DFT results

compound, case, method, remark, result
Er-doped polar orthorhombic ZrO2 (Pca2₁) with Er on 6.25% of cation sites and charge-compensating vacancies on 1.56% of O sites, "(111) epitaxial film, biaxial strain of +2%, alloy modelled by one Zr30Er2O63 SQS, spatially uniform switching by oxygen transit through the metal planes, via Pbcm", HSE06 on r2SCAN+rVV10 geometries, not checked against measurements, ferroelectric switching barrier 177.5 meV per formula unit
Be-doped polar orthorhombic HfO2 (Pca2₁) with Be on 3.12% of cation sites and charge-compensating vacancies on 1.56% of O sites, "(111) epitaxial film, biaxial strain of 0%, alloy modelled by one Hf31BeO63 SQS, spatially uniform switching by oxygen transit through the metal planes, via Pbcm", HSE06 on r2SCAN+rVV10 geometries, not checked against measurements, ferroelectric switching barrier 203.1 meV per formula unit
polar orthorhombic (Pca21) HfO2 with Ce on 12.5% of the cation sites, "(111) film at -2% biaxial strain, one quasi-random Hf28Ce4O64 cell, uniform polarization reversal with the polar and spacer layers swapping roles", GGA-PBEsol, not checked against measurements, "ferroelectric switching barrier 36.5 meV per formula unit; E_reversed − E_initial (dopants fixed in place) 6.8 meV per formula unit; spontaneous polarisation along c, taken as half the switched charge 50.4 μC cm⁻²"
La-doped polar orthorhombic HfO2 (Pca2₁) with La on 6.25% of cation sites and charge-compensating vacancies on 1.56% of O sites, "(111) film, in-plane biaxial strain -3%, a single quasi-random Hf30La2O63 configuration, best (lowest) unconstrained path found for reversing P in 32 f.u.", GGA-PBEsol, not checked against measurements, ferroelectric switching barrier 22.2 meV per formula unit
Ga-substituted wurtzite Zn0.67Mg0.33O (cation-site fraction 8.33%) with compensating cation vacancies (cation-site fraction 4.17%), "zero stress, single Zn26Mg16Ga4O48 SQS, lowest-energy unconstrained switching path found, 48 f.u. reversed", GGA-PBEsol, not checked against measurements, ferroelectric switching barrier 14.9 meV per formula unit
wurtzite AlN with Si on 6.25% of the cation sites and compensating vacancies on 2.08% of the cation sites, "(0001) film at +1% biaxial strain, one quasi-random Al44Si3N48 cell, lowest unconstrained path found for polarization reversal in 48 formula units", r2SCAN+rVV10, not checked against measurements, ferroelectric switching barrier 67.0 meV per formula unit
"(Sr, Hf)-codoped w-AlN with Sr on 12.5% and Hf on 12.5% of cation sites", "zero stress, one Al36Sr6Hf6N48 SQS supercell, coherent switching path through the planar layered-hexagonal structure", HSE06 on r2SCAN+rVV10 geometries, not checked against measurements, ferroelectric switching barrier 233.2 meV per formula unit
"HfO2:Ti (Pca2₁, Ti on 6.25% of cation sites)", "(111) epitaxial film, biaxial strain of -2%, alloy modelled by one Hf30Ti2O64 SQS, spatially uniform switching by oxygen transit through the metal planes, via Pbcm", HSE06 on r2SCAN+rVV10 geometries, not checked against measurements, ferroelectric switching barrier 156.7 meV per formula unit
polar orthorhombic (Pca21) ZrO2 with La on 6.25% of the cation sites and Ta on 6.25% of the cation sites, "(001) film at -2% biaxial strain, one quasi-random Zr28La2Ta2O64 cell, lowest unconstrained path found for polarization reversal in 32 formula units", DFT-LDA, not checked against measurements, ferroelectric switching barrier 11.3 meV per formula unit
"ZrO2 (polar orthorhombic, No. 29) doped with Mg and Nb on 3.12% and 6.25% of the cation sites respectively", "zero stress, single Zr29Nb2MgO64 SQS, lowest-energy unconstrained switching path found, 32 f.u. reversed", GGA-PBEsol, not checked against measurements, ferroelectric switching barrier 31.5 meV per formula unit
"vacancy-compensated, anion-doped Pca2₁ Hf0.5Zr0.5O2 with N on 3.12% of anion sites and 1.56% of O sites empty", "(111) epitaxial film, biaxial strain of -2%, alloy modelled by one Hf16Zr16O61N2 SQS, spatially uniform switching by oxygen transit through the metal planes, via Pbcm", DFT-LDA, not checked against measurements, "ferroelectric switching barrier 152.7 meV per formula unit; E_reversed − E_initial (dopants fixed in place) 20.9 meV per formula unit; spontaneous polarisation along c, taken as half the switched charge 66.4 μC cm⁻²"
"(Mg, Zr)-codoped w-Al0.75Sc0.25N with Mg on 2.08% and Zr on 2.08% of cation sites", "zero stress, single Al34Sc12ZrMgN48 SQS, lowest-energy unconstrained switching path found, 48 f.u. reversed", GGA-PBEsol, not checked against measurements, ferroelectric switching barrier 68.4 meV per formula unit